Computed values

AM05 predicts that CoHgF₂ [R3̄m, rhombohedral] (moments aligned ↑↑↓↓) has an electronic density of states near the Fermi level (within about 0.4 eV) of 0.817 states/eV per atom, a largest local spin magnetic moment μ_spin of 2.442 Bohr magnetons and an energy referenced to the solution from a parallel initial spin alignment of 133.8 meV per Co atom.
PBEsol+SOC gives CrRh2Pb [I4/mmm] (+2% biaxial strain in the (001) plane, other dimensions held) an electronic density of states near the Fermi level (within about 0.4 eV) of 0.725 states/eV per atom, a largest local spin magnetic moment μ_spin of 3.086 Bohr magnetons and a maximum absolute local orbital moment of 0.004 Bohr magnetons.
DFT-LDA gives FeNi2B [Pnma] (+1% biaxial strain in the (001) plane) an electronic density of states near the Fermi level (within about 0.4 eV) of 0.811 states/eV per atom, a spin polarization P close to the Fermi level of -47.94 % and a largest local spin magnetic moment μ_spin of 2.238 Bohr magnetons.
MS1 gives Co₂Ni₃Cu₂Al₇ [Amm2, orthorhombic] (biaxially strained by -3% in the (010) plane) an electronic density of states near the Fermi level (within about 0.4 eV) of 0.337 states/eV per atom.
rev-vdW-DF2 gives Ti2NbMoS8 [Pmm2] (+2% uniaxial strain along [100], other dimensions held) an electronic density of states near the Fermi level (within about 0.4 eV) of 0.516 states/eV per atom, a strain energy E_s of 3.374 meV/atom and a uniaxial normal stress (compression negative) of 3.253 GPa.
r2SCAN meta-GGA predicts that In₂AlSb₃ [Cmcm, orthorhombic] (remark: doubtful: it relaxed to a cell whose proportions differ from the given one's by over 8%) has an electronic density of states near the Fermi level (within about 0.4 eV) of 0.508 states/eV per atom and a configurational energy (I4/mmm ordering taken as zero) of -6.890 meV/atom.
r2SCAN meta-GGA gives Ti₃NbAl₈ [Cm, monoclinic] an electronic density of states near the Fermi level (within about 0.4 eV) of 0.405 states/eV per atom.
optB88-vdW gives TaSe₅ [Cmcm, orthorhombic] (biaxially strained by -0.5% in the (100) plane) an electronic density of states near the Fermi level (within about 0.4 eV) of 0.362 states/eV per atom.
r2SCAN meta-GGA predicts that La₆GeTe₃S₂ [C2/m, monoclinic] (+2.4% [010] uniaxial strain) has an electronic density of states near the Fermi level (within about 0.4 eV) of 0.471 states/eV per atom, a strain energy E_s of 3.876 meV/atom and a uniaxial normal stress (compression negative) of 1.637 GPa.
r²SCAN+SOC gives TiRu6Si5 [Cmmm] an electronic density of states near the Fermi level (within about 0.4 eV) of 0.167 states/eV per atom.
GGA-PBEsol predicts that PdAu₂ [Cmcm, orthorhombic] has an electronic density of states near the Fermi level (within about 0.4 eV) of 0.388 states/eV per atom and a configurational energy (I4/mmm ordering taken as zero) of -15.72 meV/atom.
rev-vdW-DF2 predicts that HfMo₂SnS₈ [P2/m, monoclinic] (under 4 GPa) has an electronic density of states near the Fermi level (within about 0.4 eV) of 0.314 states/eV per atom.
GGA-PBEsol gives W₂MoCrN₄ [P6̄m2, hexagonal] an electronic density of states near the Fermi level (within about 0.4 eV) of 0.537 states/eV per atom.
r2SCAN meta-GGA gives Mg₅Ag₆Cd [Immm, orthorhombic] an electronic density of states near the Fermi level (within about 0.4 eV) of 0.260 states/eV per atom, an arithmetic mean of the Voigt and Reuss shear moduli of 33.88 GPa, an aggregate Young's modulus Y (VRH) of 88.10 GPa, a Poisson's ratio (Hill) of 0.300, a speed of sound (longitudinal, polycrystalline) of 4.198 km s⁻¹ and a v_t (polycrystal) of 2.243 km s⁻¹.
r²SCAN+D3(BJ) gives Hf₂Zr₂Se₇Te [Cm, monoclinic] (under 3 GPa) an electronic density of states near the Fermi level (within about 0.4 eV) of 0.134 states/eV per atom.
GGA-PBEsol predicts that SrRuSe₃ [Pnma, orthorhombic] has an electronic density of states near the Fermi level (within about 0.4 eV) of 0.874 states/eV per atom.
vdW-DF-cx predicts that Nb₃HfO₈ [Pmmm, orthorhombic] (+2% uniaxial deformation along [100], cell otherwise fixed) has an electronic density of states near the Fermi level (within about 0.4 eV) of 0.511 states/eV per atom.
r2SCAN meta-GGA predicts that Pt₅Cu₇ [Cm, monoclinic] (biaxially strained by -3% in the (001) plane) has an electronic density of states near the Fermi level (within about 0.4 eV) of 0.553 states/eV per atom, a strain energy E_s of 15.19 meV/atom and a direction-averaged in-plane stress σ_ip (positive for tension) of -6.486 GPa.
GGA-PBEsol predicts that Pd₁₂AuPb₃ [P4/mmm, tetragonal] has an electronic density of states near the Fermi level (within about 0.4 eV) of 0.745 states/eV per atom.
BEEF-vdW gives Cu₂SnTe₃ [Cmc2₁, orthorhombic] (biaxially strained by +2% in the (001) plane) an electronic density of states near the Fermi level (within about 0.4 eV) of 0.337 states/eV per atom.
DFT-LDA gives Cu₃ZnAl₂ [Imma, orthorhombic] an electronic density of states near the Fermi level (within about 0.4 eV) of 0.199 states/eV per atom.
mBEEF gives InGaAl4N2As4 [C2/m] an electronic density of states near the Fermi level (within about 0.4 eV) of 0.220 states/eV per atom.
PBEsol+U gives LuPdAl [Pnma, orthorhombic] an electronic density of states near the Fermi level (within about 0.4 eV) of 0.478 states/eV per atom.
HSE06 hybrid DFT predicts that Mn2Ag2AsS6 [C2/m] (spins ferromagnetic) has an electronic density of states near the Fermi level (within about 0.4 eV) of 0.199 states/eV per atom, a spin polarization P close to the Fermi level of 98.27 % and a largest local spin magnetic moment μ_spin of 3.540 Bohr magnetons.